According to DSH, C6H12N2PdS4 [P-1] (-1% biaxial strain in the (100) plane) has a calculated VBM–CBM gap of 4.89 eV.

At the DFT-HSE06 level, K2PbCd2Te4 [C2/m] shows a calculated VBM–CBM gap of 1.78 eV.

According to GW (G0W0 from PBE), Ca1 Hf3 O9 Pb2 [Cmmm] has a calculated VBM–CBM gap of 3.43 eV.

According to r2SCAN+rVV10, Al3 N7 Sc4 [R3m] has a calculated VBM–CBM gap of 0.70 eV.